Computed values

Compound & Functional & Remark & Migration barrier in the easiest direction minus the bulk's, plus the segregation energy [eV] \\
\hline
diffusion of the Si vacancy along the (114)[1-10] symmetric tilt grain boundary in C11b MoSi2 & r2SCAN & not checked against measurements & -2.20 \\
diffusion of the pair of substitutional S and a vacancy on Al sites along the Σ3 (111)[1-10] symmetric tilt grain boundary in CsCl-type IrAl & RPBE & not checked against measurements & -0.64 \\